Calculated properties

Calculations on YTa2Si2 (space group I4/mmm) with DFT-r2SCAN yield an enthalpy of formation of -0.69 eV per atom. With DFT-r2SCAN, we obtain for intermetallic Ni2Rh3Ir (space group P4/mmm) an enthalpy of formation of 0.03 eV per atom. Calculations on V6O13 (hexavanadium tridecaoxide) (space group C2/m) with r²SCAN+U yield an enthalpy of formation of -2.40 eV per atom. When V6O13 (C2/m) is measured, the formation enthalpy is -4420 kJ/mol (298 K). With DFT-r2SCAN, we obtain for yttrium copper germanide (Y3Cu4Ge4) (space group Immm) an enthalpy of formation of -0.66 eV per atom. Calculations on gallium tin sulfide (GaSnS3) (space group P2_1) with r²SCAN+rVV10 yield an enthalpy of formation of -0.58 eV per atom. With r²SCAN+rVV10, we obtain for TlCuSbTe3 (space group P2_1/m) an enthalpy of formation of -0.16 eV per atom. With DFT-r2SCAN, we obtain for lanthanum iridium silver germanide (La2Ir3AgGe4) (space group P-4m2) an enthalpy of formation of -0.73 eV per atom. Calculations on intermetallic Zr5Ta (space group Cm) with DFT-r2SCAN yield an enthalpy of formation of 0.11 eV per atom.